Calculated properties

F₄In₂Pb in I4/mmm was studied in LDA (VWN), where its hole mass (harmonic mean over directions) equals 1.858 m_e.